Calculated properties

## amorphous Al67Hf17La16 oxynitride with 42% N
r²SCAN with HSE06's shift results
remark: a learned potential made the glass
calculated optical gap E_opt from Tauc extrapolation: 3.970 eV
refractive index (633 nm): 2.054

## glassy Si19.9Al15.1B4.8O40.9N19.2
r²SCAN with HSE06's shift results
remark: a learned potential made the glass
calculated optical gap E_opt from Tauc extrapolation: 5.556 eV
refractive index (633 nm): 1.720

## glassy Si24.9Al15.3O34.1N25.7
r²SCAN with HSE06's shift results
remark: a learned potential made the glass
calculated optical gap E_opt from Tauc extrapolation: 5.382 eV
refractive index (633 nm): 1.789

## glassy Zr20.2La8.7Hf5.9O65.2
r²SCAN with HSE06's shift results
remark: a learned potential made the glass
calculated optical gap E_opt from Tauc extrapolation: 5.176 eV
refractive index (633 nm): 2.127

## glassy Si25.6B6.6K4.4O63.4
r²SCAN with HSE06's shift results
remark: a learned potential made the glass
calculated optical gap E_opt from Tauc extrapolation: 7.265 eV
refractive index (633 nm): 1.475

## amorphous Si70B30 oxide
r²SCAN with HSE06's shift results
remark: a learned potential made the glass
calculated optical gap E_opt from Tauc extrapolation: 8.363 eV
refractive index (633 nm): 1.463

## amorphous Sb48Ge16Se29S7
r²SCAN with HSE06's shift results
remark: a learned potential made the glass; this method failed a lab check: Tauc gap, between like materials
calculated optical gap E_opt from Tauc extrapolation: 0.532 eV

## amorphous Y70La30 oxynitride with 36% N
r²SCAN with HSE06's shift results
remark: a learned potential made the glass
calculated optical gap E_opt from Tauc extrapolation: 2.986 eV
refractive index (633 nm): 2.310